DFT results

transition-state theory on r2SCAN+rVV10 predicts that the reaction P-O + HF → P-F + H-O of one molecule with one P-O bond in borophosphosilicate glass (Si<sub>28</sub>B<sub>6</sub>P<sub>4</sub>O<sub>75</sub>, B:P:Si = 3:2:14) (one reaction site chosen for a low transition state: 1.56 Å bond, attacked P 4-fold coordinated by O, leaving O linked to 1 P and 1 Si at 147° from the bond) (remark: not checked against measurements; the glass is a bond-switching model; other bonds change too; the highest of 3 saddles; the H passes by way of another atom; a higher saddle may lie on the way; no tunnelling or back reaction) has a log10 of the prefactor in s⁻¹ (including the zero-point term, 900 °C) of 12.5. r²SCAN predicts that a suspended (100)-oriented film, 0.64 nm in thickness, of titanium mononitride in Fm-3m (slab of 3 atomic layers, ordered O adlayer (5.6 atoms/nm²) on the top surface) (remark: this method missed its lab check on elements' work functions; partly reconstructed from the ideal cut) has a work function (mean of the top and bottom faces) of 4.86 eV. r2SCAN-D4//ωB97X-D3(BJ) gives gaseous ZnBr2 (name: zinc dibromide) (remark: this method's mean absolute error is over its lab check's limit) a vertical ionization energy of 10.24 eV. r2SCAN+rVV10 gives the reaction O-SnMe3* + H2O → O-SnMe2(OH)* + CH4 (co-reactant's ligand exchange; following O-H* + SnMe4 → O-SnMe3* + CH4; the grafted Sn is bonded to one O of the surface) on amorphous InGaZnO<sub>4</sub> with 6.9 OH groups per square nanometer (periodic surface cell, 1.16 nm²) (remark: this method missed its lab check on barriers; a lower path may exist; one patch of a glass that a learned potential made) an activation barrier (from the adsorbed state) of 1.64 eV, a transition-state energy (relative to the separated reactants) of 0.78 eV, a reverse barrier (from the adsorbed products) of 1.84 eV and an overall barrier (largest rise from any state to a later one, desorption included) of 1.64 eV. r²SCAN gives substitutional In on the Si sublattice at an anti-phase boundary on (110) in carborundum in F-43m (laterally displaced from the ideal structure, net charge -1 e (e > 0)) a distance from In to its nearest atom (on the site nearest the fault plane) of 2.118 Å and a distance from In to its nearest atom (far from the fault) of 2.123 Å. r²SCAN predicts that the point defect Ru<sub>Ti</sub> in macedonite (lead titanium oxide) has a distance from the Ru atom to its nearest neighbour, O (charge -1) of 1.95 Å, a displacement of the Ru atom from the lattice site (charge -1) of 0.32 Å, a distance from the Ru atom to its nearest neighbour, O (charge -2) of 2.04 Å and a displacement of the Ru atom from the lattice site (charge -2) of 0.37 Å. PBEsol gives Ti hopping between interstitial positions in cubic diamond (carbon) (path: the lowest for long-range travel, charge 0) (remark: the same calculation in r2SCAN missed its lab check) a lowest principal value of the saddle's elastic dipole less the ground state's orientation average (positive if it expands the crystal) of -49.7 eV, a middle principal value of the saddle's elastic dipole less the ground state's orientation average (positive if it expands the crystal) of 25.0 eV and a highest principal value of the saddle's elastic dipole less the ground state's orientation average (positive if it expands the crystal) of 25.0 eV. vdW-DF2 predicts that benzotriazole adsorbed on bare Cu(111) (coverage 1.14 per nm², intact) (remark: the same calculation in r2SCAN+rVV10 missed its lab check) has an adsorption energy (negative if bound) of -0.59 eV.